[PBE] CaF2 in Fm-3m, -0.75% uniaxial strain along [110]: lowest ω_opt(Γ) (< 0 if imaginary) = 239.5 cm-1
[MACE-MPA-0 (machine-learned potential)] Cd2Zn2S3Se in P3m1, trigonal, (0001) biaxial strain, ε∥ = +1.5%, ε⊥ = 0: lowest ω_opt(Γ) (< 0 if imaginary) = 20.05 cm-1
[PBEsol] Bi3AlO6 in R3, rhombohedral: lowest ω_opt(Γ) (< 0 if imaginary) = 88.11 cm-1
[MACE-MPA-0 (machine-learned potential)] ScNiP in F-43m, cubic: lowest ω_opt(Γ) (< 0 if imaginary) = 257.2 cm-1
[PBE] hcp Mg in P63/mmc, hexagonal, ε_biax = -1.2% in the (11-20) plane: lowest ω_opt(Γ) (< 0 if imaginary) = 137.6 cm-1
[SevenNet-0 (machine-learned potential)] Sn4PbSTe4 in R3m: lowest ω_opt(Γ) (< 0 if imaginary) = -44.67 cm-1
[PET-OMAD-S (machine-learned potential)] TaNbAsP in Cm, monoclinic: lowest ω_opt(Γ) (< 0 if imaginary) = 91.92 cm-1
[PBEsol] ZrSeTe, sheet: lowest ω_opt(Γ) (< 0 if imaginary) = 94.64 cm-1
[GFN1-xTB (tight binding)] SiC11 in P-6m2, hexagonal: lowest ω_opt(Γ) (< 0 if imaginary) = -925.3 cm-1
[PBEsol] tetragonal PbTiO3 in P4mm: lowest ω_opt(Γ) (< 0 if imaginary) = 89.34 cm-1, ⟨ε∞⟩ = 7.189, long-wavelength refractive index n∞ averaged over polarisation directions = 2.681, ne − no = -0.109; vs lab value: electronic permittivity 7 (300 K), refractive index 2.75 (tetragonal, at 589 nm)
[r2SCAN] CaCuP in P63/mmc, hexagonal, uniaxial [0001] strain of +3%: lowest ω_opt(Γ) (< 0 if imaginary) = 94.57 cm-1
[PBEsol] wurtzite MgS: lowest ω_opt(Γ) (< 0 if imaginary) = 84.80 cm-1